First-principles data

Within LDA, a (11-20)-oriented film of CoAg (about 8 Å thick ({110} on the underlying cubic axes), with Ru for the outermost Ag) is found to have an electron work function of 4.60 eV.
Within rev-vdW-DF2, a ZrPtSi2(100) slab (Pmn21, no. 31) (6.1 Å film) is found to have an electron work function of 4.57 eV.
a Co(001) slab (Fm-3m, no. 225) (8.7 Å film) was studied in PBEsol, where its electron work function equals 4.80 eV. Experiment gives Co (fcc, Fm-3m) a work function of 5 eV.
Within PBE, a CoSn2(101) slab (I4/mcm, no. 140) (8.2 Å film) is found to have an electron work function of 4.27 eV.